Calculated properties

r²SCAN predicts that KSbF6 (space group Ia-3) has an average surface energy of the equilibrium crystal shape of 0.15 J/m², an ECS flatness of 1, an elongation of the crystal's equilibrium form of 1, an ECS sphericity of 0.90 and a nanoparticle formation energy (size 5 nm) of -2.755 eV/atom.

r²SCAN gives Mn16Ni3ZnBi8 (space group No. 89) an average surface energy of the equilibrium crystal shape of 0.72 J/m², a percentage of total facet area from the dominant form in the equilibrium morphology of 61 %, an ECS flatness of 1, an elongation of the crystal's equilibrium form of 1.31, an ECS sphericity of 0.88 and a nanoparticle formation energy (size 5 nm) of 0.048 eV/atom.